{"formula": "amorphous phase of InGaZnO4 (270 K/ps quench)", "case": "O atom (bonded to 2 Ga and 1 Zn; to 1 In, 2 Ga and 1 Zn without the defect; 2.79 Å from the defect) at interstitial H (charge -1; as a hydroxyl; nearest metals Zn at 2.4 Å, Ga at 2.4 Å, Ga at 2.8 Å, Ga at 3.4 Å and Ga at 3.6 Å)", "xc": "DFT (r2SCAN)", "remark": "not checked against measurements; a learned potential made the glass; metals trap two of the electrons, and in HSE06 such forms are almost never as stable as charge +1; includes a lasting rearrangement of the glass; without the cell's charged background, about 0.2 eV higher per unit of positive charge; with the core hole its sign may differ", "initial-state O 1s binding energy relative to the average for oxygen in the defect-free film [eV]": -0.03, "initial-state oxygen 1s core-electron binding energy minus that of the same atom without the defect [eV]": -0.44}